MgO (Fm-3m), Hf on Mg's site, charge 0, spin 1, about C2h symmetry, nucleus: Mg with 6 O at 2.10 to 2.18 Å, 2.95 Å from the atom with the most spin, mean of 2 alike; HSE06 (remark: the isotropic part lacks core polarization); ²⁵Mg principal hyperfine coupling constant of smallest magnitude -2.12 MHz; intermediate-magnitude principal value of the ²⁵Mg hyperfine tensor -2.24 MHz; principal value of A(²⁵Mg) with the greatest magnitude -3.28 MHz
monoclinic ZrO2 (P21/c), C on O's site next to Mg on Zr's site, charge +1, spin 1/2, on the O site with 3 Zr at a mean 2.09 Å, about C1 symmetry, nucleus: Mg with 4 O at 1.95 to 2.05 Å and 1 C at 2.10 Å, part of the defect, 2.1 Å from the atom with the most spin; HSE06 (remark: this charge is never the stable one; the isotropic part lacks core polarization); ²⁵Mg principal hyperfine coupling constant of smallest magnitude -39.8 MHz; intermediate-magnitude principal value of the ²⁵Mg hyperfine tensor -39.8 MHz; principal value of A(²⁵Mg) with the greatest magnitude -49.3 MHz